Computed values

Lu<sub>2</sub>H<sub>3</sub>Br<sub>2</sub> (space group R-3m) was studied in r2SCAN+rVV10, where its volume equals 15.7 A^3/atom.
Within r2SCAN meta-GGA, NaTi<sub>2</sub>N<sub>3</sub> (space group I4/mmm) is found to have a volume of 12.3 A^3/atom.